First-principles data

tetragonal PrBiTe2Cl2 (space group P4mm), under uniaxial strain of +1% in the [110] direction | HSE03 | largest spin moment on one atom 1.911 μB
monoclinic Cd3Zn5S5Se3 (space group Cm) | PBE | hole mass (harmonic mean over directions) 0.353 m_e